formula; system; theory; average net atomic charge (Bader) per F atom bonded to it before the recoil is applied [e]; average net atomic charge (Bader) per Hf atom bonded to it before the recoil is applied [e]; average net atomic charge (Bader) per O atom bonded to it before the recoil is applied [e]
reconstruction of clean monoclinic HfO2(001) in which 2 F were then put in place of O at 8.5 per nm²; recoil ejection of HfF5 from the surface, collective outward-normal kick to HfF5 including bridging ligands, 1 Hf-O, 1 Hf-F and 5 F-Hf surface bonds, Hf 1.57 Å below the highest atom, 1.06 nm² cell, 0 K; r2SCAN meta-GGA; -0.77; 2.70; -1.37